First-principles data

With PBEsol ΔSCF on r2SCAN+rVV10 geometries, we obtain for a surface O atom (bonded to Si, and to Si of the adsorbate; level with the adsorbate-free surface's top heavy atom) beside reacted SiPh(OMe)3 (split into C8H11O2Si (on O) and CH3O (on Si)) on dried non-crystalline SiO2 with strained, surface-exposed Si and free OH at an areal density of 1.4 nm⁻² (surface concentration Γ = 0.69 nm⁻²) (remark: its lab check passed, but had no case like this; one small patch, and a learned potential made the glass; the surface is metastable, as it has a lower form; other products may be lower) an O 1s binding energy (referenced to the vacuum level of the adsorbate-free surface, calibrated to one measured line) of 537.01 eV and a ΔBE(O 1s) vs. the substrate peak of -1.16 eV.